1. MgCo2Ge2 [I4/mmm, No. 139]: r2SCAN meta-GGA unscreened free-carrier plasma energy ħω_p 4.26 eV, lowest unscreened intraband plasma energy over electric-field directions 3.81 eV, energy of the lowest-lying plasmon 16.67 eV, LSPR quality factor −ε′/ε″ (λ = 633 nm) 0.33, solar absorptance at zero transmittance 46 %, luminous transmittance of a 10 nm thick film 42 %
2. MnBPO [Pmc21, No. 26]: r2SCAN meta-GGA cell volume per atom 12.5 Å³/atom
3. RhGe2Te2Se2 [C2/m]: r²SCAN+rVV10 PDOS(EF) of rhodium 4d orbitals per eV per atom of Rh 0.25, PDOS(EF) of germanium 4s orbitals per eV per atom of Ge 0.050, PDOS(EF) of germanium 4p orbitals per eV per atom of Ge 0.090, PDOS(EF) of tellurium 5s orbitals per eV per atom of Te 0.011, PDOS(EF) of tellurium 5p orbitals per eV per atom of Te 0.38, PDOS(EF) of selenium 4p orbitals per eV per atom of Se 0.43
4. CaLaCoO4 [I4mm, No. 107]: HSE06 hybrid DFT theoretical smallest valence-to-conduction band separation at the same k-point 3.09 eV, theoretical band gap with SOC 2.75 eV